Simulation summary

TcN (F-43m); r²SCAN+rVV10; density: 7.92 g/cm³; energy above competing phases: 172 meV/atom; cohesive energy: 5.76 eV/atom; states at Fermi level: 0.43 per eV per atom
Al4GeSSe3 (P1), temperature: 300; r²SCAN+rVV10; lattice thermal conductivity along c at 300 K by the Boltzmann equation in r2SCAN: 13.08 W/(m K)